Calculated properties

Crystal	Space group	Theory	Compression modulus [GPa]
orthorhombic Sn₂SbTe₄	#43	SevenNet-0 (machine-learned potential)	22
tetragonal Pd₂LaMg₂	#139	PET-OMat-S (machine-learned potential)	68
monoclinic Al₄ScY₃O₁₂	#6	SevenNet-0 (machine-learned potential)	194
tetragonal Al₂PtPd₅	#139	DFT (PBEsol)	202
Mo2SiGe3	Cm	MACE-MPA-0 (machine-learned potential)	166
Hg3TeSe2	Cmc21	Stillinger-Weber (force field)	48
trigonal InAg₆SrBa	#156	PET-MAD-S 1.6 (machine-learned potential)	50
Ca3PCl3	Pm-3m	vdW-DF2	40
monoclinic Zn₃Cd₃S₄Se₂	#5	DFT (PBEsol)	65
CsSrBi	P4/nmm	MACE-MPA-0+D3(BJ) (machine-learned potential)	16
hexagonal Co₉Fe	#187	MEAM (force field)	198
hexagonal InTi₄GeN₂	#187	PET-OMAD-S (machine-learned potential)	149